Calculated properties

luzonite Ga3AlAs4 in P-43m, interstitial Fe, an ordered alloy by DD-RSH-CAM → distance between Fe and its nearest neighbor As in the +2 charge state 2.52 Å, distance between Fe and its nearest neighbor Ga in the +1 charge state 2.58 Å, distance between Fe and its nearest neighbor Al in the 0 charge state 2.57 Å